Computed values

transition-state theory on optB88-vdW//r2SCAN+rVV10 run on a-SiO2 slab with 4.1 surface OH per nm², reaction O-[C5H13O2Si]* + Ru(EtCp)2 → O-Ru(EtCp)* + [C5H13O2Si]EtCp (Ru(EtCp)2 = bis(ethylcyclopentadienyl)ruthenium) at a full inhibitor layer of trimethoxy(propyl)silane (bound by Si(nPr)(OMe)3 + H* → SiC5H13O2* + CH4O; 2.8 per nm²), 1.45 nm² surface unit cell, gas-phase pressure of 10 Pa (remark: not checked against measurements; from a constrained structure, not a true saddle; one patch of a glass that a learned potential made; the slab has a lower form; with estimated vibrations) finished: Arrhenius activation energy of the reaction from the adsorbed state at 250 °C = 5.57 eV, log10 of the rate constant from the adsorbed state in s⁻¹ at 250 °C = -42.6, log10 of the reaction probability per impingement at T = 250 °C = -53.7